r²SCAN-D4//ωB97X-D3(BJ) gives the gas-phase ion-pair formation e⁻ + TeMe(OtBu) → TeMe⁻ + OtBu⁺ (rearranged) + e⁻ (remark: not checked against measurements) a thermochemical threshold energy at 0 K of 6.35 eV. CCSD(T)//ωB97X-D3(BJ) gives the gas-phase dissociative electron attachment e⁻ + GeMe2(NMe2) → GeMe(NMe2)⁻ + CH3 (remark: not checked against measurements) a thermochemical threshold energy at 0 K of 1.36 eV. CCSD(T)//ωB97X-D3(BJ) predicts that the NiPr2⁻ + AlH fragmentation channel in DEA to gaseous AlH(NiPr2) (remark: not checked against measurements) has a thermochemical threshold energy at 0 K of 1.61 eV. PBE0-D3(BJ)//ωB97X-D3(BJ) gives the gas-phase dissociative electron attachment e⁻ + P(NEt2)2(OH) → P(NEt2)(OH)⁻ + NEt2 (remark: not checked against measurements) a thermochemical threshold energy at 0 K of 2.41 eV. PBE0-D3(BJ)//ωB97X-D3(BJ) gives dissociative ionization of gaseous Cr(CO)4(N2) to Cr(CO)3(N2)⁺ + CO + 2e⁻ by electron impact a thermochemical threshold energy at 0 K of 8.24 eV. PBE0-D3(BJ)//ωB97X-D3(BJ) gives the gas-phase dissociative ionization e⁻ + Hf(allyl)(NMe2)3 → Hf(allyl)(NMe2)2 + NMe2⁺ (rearranged) + 2 e⁻ (remark: not checked against measurements) a thermochemical threshold energy at 0 K of 9.23 eV. ωB97M-V//ωB97X-D3(BJ) gives the gas-phase dissociative ionization e⁻ + Sb(NEtMe)2(OH) → Sb(NEtMe)(OH) + NEtMe⁺ (rearranged) + 2 e⁻ (remark: not checked against measurements) a thermochemical threshold energy at 0 K of 7.60 eV. PBE0-D3(BJ)//ωB97X-D3(BJ) gives the gas-phase dissociative ionization e⁻ + ScH(iPr)2 → Sc(iPr)2⁺ (rearranged) + H + 2 e⁻ (remark: not checked against measurements) a thermochemical threshold energy at 0 K of 7.87 eV. B2GP-PLYP-D3(BJ)//ωB97X-D3(BJ) gives the gas-phase dissociative ionization e⁻ + AlH(NMe2) → AlH + NMe2⁺ (rearranged) + 2 e⁻ (remark: not checked against measurements) a thermochemical threshold energy at 0 K of 8.29 eV. ωB97M-V//ωB97X-D3(BJ) gives the gas-phase dissociative ionization e⁻ + TeMe(NiPr2) → Te(NiPr2)⁺ + CH3 + 2 e⁻ (remark: not checked against measurements; a ground state's spin is unsure; spin-contaminated) a thermochemical threshold energy at 0 K of 9.22 eV. r²SCAN-D4//ωB97X-D3(BJ) predicts that dissociative electron ionisation of an isolated TaCl4(NiPr2) molecule into TaCl3(NiPr2)⁺, atomic chlorine and 2 outgoing electrons (remark: not checked against measurements) has a thermochemical threshold energy at 0 K of 9.85 eV. CCSD(T)//ωB97X-D3(BJ) gives the gas-phase dissociative ionization e⁻ + La(NCO)3 → La(NCO)2 + NCO⁺ + 2 e⁻ (remark: not checked against measurements) a thermochemical threshold energy at 0 K of 16.93 eV. r²SCAN-D4//ωB97X-D3(BJ) gives the gas-phase dissociative electron attachment e⁻ + MoO2(NH2)(iPr-amd) → MoO2(iPr-amd) + NH2⁻ (iPr-amd: N,N'-diisopropylacetamidinato) (remark: not checked against measurements) a thermochemical threshold energy at 0 K of 2.27 eV. PBE0-D3(BJ)//ωB97X-D3(BJ) gives the gas-phase dissociative electron ionization of LaCl3(thf) with loss of Cl⁺, leaving neutral LaCl2(thf) and 2 outgoing electrons (thf: tetrahydrofuran) (remark: not checked against measurements) a thermochemical threshold energy at 0 K of 18.51 eV. B2GP-PLYP-D3(BJ)//ωB97X-D3(BJ) predicts that the gas-phase dissociative ionization e⁻ + La(NH2)(NEtMe)2 → La(NEtMe)2⁺ (rearranged) + NH2 + 2 e⁻ (remark: not checked against measurements) has a thermochemical threshold energy at 0 K of 8.41 eV. CCSD(T)//ωB97X-D3(BJ) gives the gas-phase dissociative ionization e⁻ + AlMe2(OSiMe3) → AlMe(OSiMe3) + CH3⁺ + 2 e⁻ (remark: not checked against measurements) a thermochemical threshold energy at 0 K of 13.35 eV.